Q: What does r²SCAN+rVV10 give for the reaction P-O + NH3 → P-NH2 + H-O of one molecule with one P-O bond in PSG with a 1:8 P:Si atomic ratio (modeled as Si$_{32}$P$_4$O$_{74}$) (at one 1.58 Å bond picked for a low product, with the attacked P bonded to 4 O, and the leaving O to 1 P and 1 Si at an angle of 147° to the bond, with the molecule beside it, before it reacts) (remark: the glass is a bond-switching model; other bonds change too)?
A: The Bader effective charge of the P being attacked is 3.78 e, the leaving O Bader charge is -1.60 e, the AIM charge on the nitrogen atom from the reactant molecule is -1.37 e and the partial charge (Bader) on the transferred H is 0.45 e.